Calculated properties

Within LDA, Al2 Sn1 Te1 [No. 122] is found to have a C13 of 35.38 GPa, a C33 of 74.39 GPa, a C44 of 33.07 GPa, a Poisson's ratio (Hill) of 0.269, a polycrystalline longitudinal sound velocity of 4.418 km/s and a S-wave velocity of the polycrystalline material of 2.484 km/s.

Hf2NbAs [P4/mmm] was studied in HSE06, where its C13 equals 77.14 GPa, its C33 equals 256.5 GPa, its C44 equals 83.27 GPa, its Poisson's ratio (Hill) equals 0.254, its polycrystalline longitudinal sound velocity equals 4.724 km/s and its S-wave velocity of the polycrystalline material equals 2.715 km/s.

Ag1 Mo1 Ni2 [No. 119] was studied in PBEsol, where its C13 equals 171.8 GPa, its C33 equals 307.1 GPa, its C44 equals 90.19 GPa, its Drude ħω_p (rms average over x, y and z) equals 3.578 eV, its intraband plasma frequency ω_p (E ∥ ab) equals 4.157 eV and its ω_p ∥ c equals 1.959 eV.

Al1 K1 S2 [No. 166] was studied in SOGGA, where its C13 equals 29.19 GPa, its C33 equals 116.6 GPa, its C44 equals 33.56 GPa, its Poisson's ratio (Hill) equals 0.249, its polycrystalline longitudinal sound velocity equals 6.340 km/s and its S-wave velocity of the polycrystalline material equals 3.666 km/s.

S5 Sn1 Sr4 [No. 139] was studied in PBEsol, where its C13 equals 18.55 GPa, its C33 equals 125.7 GPa, its C44 equals 21.51 GPa, its Poisson's ratio (Hill) equals 0.252, its polycrystalline longitudinal sound velocity equals 4.948 km/s and its S-wave velocity of the polycrystalline material equals 2.850 km/s.

Al1 Ga1 Ru2 [No. 123] was studied in HSE12, where its C13 equals 165.1 GPa, its C33 equals 370.0 GPa, its C44 equals 131.3 GPa, its Poisson's ratio (Hill) equals 0.284, its polycrystalline longitudinal sound velocity equals 6.452 km/s and its S-wave velocity of the polycrystalline material equals 3.546 km/s.

Pt1 Ru1 W2 [No. 123] was studied in PBEsol, where its C13 equals 227.2 GPa, its C33 equals 554.4 GPa, its C44 equals 225.3 GPa, its Poisson's ratio (Hill) equals 0.269, its polycrystalline longitudinal sound velocity equals 5.576 km/s and its S-wave velocity of the polycrystalline material equals 3.135 km/s.

Within PBEsol, Co2 La1 Si1 [No. 166] is found to have a C13 of 72.76 GPa, a C33 of 155.0 GPa, a C44 of 17.94 GPa, a Poisson's ratio (Hill) of 0.341, a polycrystalline longitudinal sound velocity of 4.544 km/s and a S-wave velocity of the polycrystalline material of 2.230 km/s.

B1 Ga4 P5 [No. 82] was studied in PBEsol, where its C13 equals 66.30 GPa, its C33 equals 161.1 GPa, its C44 equals 80.44 GPa, its Poisson's ratio (Hill) equals 0.228, its Vickers hardness predicted by an empirical model equals 9.724 GPa and its polycrystalline longitudinal sound velocity equals 6.683 km/s.

Within PBEsol, Be1 Mg1 P4 Sn2 [No. 121] is found to have a C13 of 54.25 GPa, a C33 of 89.65 GPa, a C44 of 48.09 GPa, a Poisson's ratio (Hill) of 0.278, a polycrystalline longitudinal sound velocity of 5.633 km/s and a S-wave velocity of the polycrystalline material of 3.122 km/s.

Ba2 O8 Sr1 V2 [No. 166] was studied in PBEsol, where its C13 equals 62.18 GPa, its C33 equals 178.3 GPa, its C44 equals 31.77 GPa, its Poisson's ratio (Hill) equals 0.323, its polycrystalline longitudinal sound velocity equals 5.001 km/s and its S-wave velocity of the polycrystalline material equals 2.556 km/s.

Cu2 Nb1 Ti1 [No. 123] was studied in PBEsol, where its C13 equals 131.8 GPa, its C33 equals 247.2 GPa, its C44 equals 102.5 GPa, its Drude ħω_p (rms average over x, y and z) equals 6.373 eV, its intraband plasma frequency ω_p (E ∥ ab) equals 6.887 eV and its ω_p ∥ c equals 5.194 eV.